1. Zr₂Pt₂AlBi (space group I4̄2d), (110) facet, 4.5 Å slab: HISS+SOC (remark: doubtful: it includes the strain energy of another functional's geometry) surface energy 1.73 J/m²
2. ZrW₂O₈, As_O (1-fold site) in a sheet, 1 out of 24: optPBE-vdW (remark: doubtful) electron affinity 6.47 eV